DFT results

RPBE//r2SCAN+rVV10 predicts that the etch step (*O)SiF3 + H2(g) → *OH + SiHF3(g) (H2 breaking the last Si-O back bond; once the site has reacted with 2 HF) on amorphous SiO2 with 4.1 OH per nm² (at the Si that starts bonded to F at 1.56, F at 1.57, F at 1.57 and O at 1.60 Å, whose 1.60 Å bond breaks, 1.45 nm² cell) (remark: not checked against measurements; one patch of a glass that a learned potential made; one site of one small amorphous model; the surface is metastable, as it has a lower form) has an adsorption energy before reaction (negative if bound) of 0.02 eV, a reaction energy (from the separated reactants to the separated products) of 0.77 eV, a reaction energy (from the separated reactants to the separated products, at the best site found) of 0.62 eV and a reaction energy (from the separated reactants to the adsorbed products, before desorption) of 0.75 eV.

HSE06-D3(BJ)//r2SCAN+rVV10 with a ωB97M-V cluster correction gives the reaction Si2H6(g) → SiH3* + SiH3* (dissociative adsorption) at the two atoms of one dimer (bare Si and bare Si) on otherwise Cl-covered Si(001)-2×1 (2.36 nm² cell) (remark: not checked against measurements) an adsorption energy before reaction (negative if bound) of -0.76 eV and a reaction energy (from the separated reactants to the product) of -2.79 eV.

HSE06-D3(BJ)//r2SCAN+rVV10 gives the reaction O-H* + SiMe3(NMe2) → O-SiMe3* + HNMe2 (first ligand exchange) on Si0.5Ge0.5(100), with OH on each dimer's Si and H on its Ge, on alternate sides of the row (surface cell area 1.22 nm²) (remark: not checked against measurements; one random arrangement of the alloy) an adsorption energy before reaction (negative if bound) of -0.87 eV, a reaction energy (from the separated reactants to the separated products) of -1.10 eV, a reaction energy (from the separated reactants to the separated products, at the best site found) of -1.17 eV, a reaction energy (from the separated reactants to the adsorbed products, before desorption) of -1.45 eV and a desorption energy of the gaseous product of 0.35 eV.